1. FeCo2PtN (space group P4/mmm), -1% biaxial strain in the (001) plane: TPSS calculated VBM–CBM gap 0.00 eV
2. CdPb$_3$Se$_4$ (space group I4/mmm, No. 139), external pressure of 4 GPa: WC calculated VBM–CBM gap 0.00 eV